Calculated properties

At the r2SCAN+rVV10 level, Na_ad on free-standing ML 2H-WSe2 shows a stable charge state at midgap Fermi level of 1 e.
According to HSE06, titanium on the boron site in freestanding monolayer h-BN has a stable charge state at midgap Fermi level of 0.00 e, a maximum stable defect charge q_max of 1 e and a lowest accessible stable charge state q of -1 e.